Computed values

compound, space group, case, functional, result
CoNiPtSi3 (cobalt nickel platinum silicide), Pm, -, rSCAN, density of states within about 0.4 eV of the Fermi level 0.244 states/eV per atom
Ir4Cu3Pd intermetallic, C222, -, HSE06, density of states within about 0.4 eV of the Fermi level 0.564 states/eV per atom; shear modulus (Hill average) 101.9 GPa; Young's modulus (Hill average) 270.7 GPa; highest zone-centre vibration of the computed cell 244.7 cm⁻¹; energy of mixing from IrCu and IrPd in the I41/amd structure -24.17 meV/atom; Poisson's ratio (Hill average) 0.328
CsCl-type VRu, -, "Ca_V, 1 of 16 replaced", HSE06, density of states within about 0.4 eV of the Fermi level 0.855 states/eV per atom
Ti3Al7, P-1, -, PBEsol, density of states within about 0.4 eV of the Fermi level 0.473 states/eV per atom
Mg2Ga5 intermetallic, I4/mmm, "In_Mg, 1 of 12 replaced", HSE06, density of states within about 0.4 eV of the Fermi level 0.213 states/eV per atom
Zr3AlC2 MAX phase, -, -, MS-PBEl, density of states within about 0.4 eV of the Fermi level 0.274 states/eV per atom
Nb2PtSi2 (niobium platinum silicide), P4/mbm, "Si_Pt^{0}, calculated in a cell of 30 atoms", rev-vdW-DF2, density of states within about 0.4 eV of the Fermi level 0.555 states/eV per atom
3R-TaSe2, R3m, -, HSE06+D3(BJ), density of states within about 0.4 eV of the Fermi level 0.542 states/eV per atom
scandium monosilicide (ScSi), Pnma, "Al_Si, 1 of 16 replaced", HSE06, density of states within about 0.4 eV of the Fermi level 0.376 states/eV per atom
Y8Ge3TeSe4, R-3m, "S_Se (site 1 of 2), 1 of 8 replaced", LDA, density of states within about 0.4 eV of the Fermi level 0.269 states/eV per atom
ScRuSi, P-62m, "Ga substituting for Si (9-fold site), 1 in 9", r2SCAN, density of states within about 0.4 eV of the Fermi level 0.248 states/eV per atom
Sc3Zn9Al2 intermetallic, C2/m, -, HSE06, density of states within about 0.4 eV of the Fermi level 0.334 states/eV per atom
In2GaSbP2, C2/m, -, LDA, density of states within about 0.4 eV of the Fermi level 0.442 states/eV per atom
La2Ni3Ga2 intermetallic, P21/m, "Sn_Ga, 1 of 8 replaced", MS-PBEl, density of states within about 0.4 eV of the Fermi level 0.663 states/eV per atom
La2Mn3RhP4 (lanthanum manganese rhodium phosphide), P-4m2, "Mn-site vanadium (site 3 of 3), 1 of 9 replaced", WC, density of states within about 0.4 eV of the Fermi level 0.837 states/eV per atom
Zr4AlN2 (zirconium aluminum nitride), Cmcm, -, MS-PBEl, density of states within about 0.4 eV of the Fermi level 0.399 states/eV per atom
Hf4NiGe, I422, "neutral Hf-on-Ni antisite, 24-atom cell", HSE06, density of states within about 0.4 eV of the Fermi level 0.750 states/eV per atom
BaLaRu2Ge2 (barium lanthanum ruthenium germanide), P4mm, "V_Ge^{0} (site 2 of 2), calculated in a cell of 24 atoms", HSE06, density of states within about 0.4 eV of the Fermi level 0.519 states/eV per atom
Ti3GaC (titanium gallium carbide), Cmcm, -, HISS, density of states within about 0.4 eV of the Fermi level 0.427 states/eV per atom
La3Ir7Pd2 intermetallic, C2/m, "Pt_Ir (6-fold site), 1 of 21 replaced", OFR2, density of states within about 0.4 eV of the Fermi level 0.783 states/eV per atom
lead dioxide (PbO2), Pnma, "Te_Pb, 1 of 8 replaced", HSE06, density of states within about 0.4 eV of the Fermi level 0.091 states/eV per atom
NiIn3 intermetallic, P42/mnm, "Cd_In (6-fold site), 1 of 24 replaced", r2SCAN, density of states within about 0.4 eV of the Fermi level 0.449 states/eV per atom
Zr5TaGe4 (zirconium tantalum germanide), P4/m, "Si_Ge, 1 of 12 replaced", HSE06, density of states within about 0.4 eV of the Fermi level 0.506 states/eV per atom
Hf3ZrTaS10, P3m1, -, mTASK, density of states within about 0.4 eV of the Fermi level 0.156 states/eV per atom